DFT results

At the r²SCAN+U+rVV10 level, K2VBr2Cl4 (I4/m) shows an average net Bader charge per K atom of 0.87 e, an average net Bader charge per V atom of 1.89 e, an average net Bader charge per Br atom of -0.60 e and an average net Bader charge per Cl atom of -0.61 e.
At the DFT (r2SCAN) level, La3Mg7Ir4 (C2/m) shows a reflectivity for light of wavelength 450 nm of 55 %, a reflectivity for light of wavelength 550 nm of 55 %, a reflectivity for light of wavelength 633 nm of 57 % and a reflectivity for light of wavelength 650 nm of 58 %.
According to DFT (r2SCAN), Ba3Ga2Al3 (Cmcm) has an average net Bader charge per Ba atom of 1.10 e, an average net Bader charge per Ga atom of -1.69 e and an average net Bader charge per Al atom of 0.02 e.
According to DFT (r2SCAN), Ni5Zn2GaB2 (P4/mbm) has a ΔEf of -0.26 eV atom⁻¹.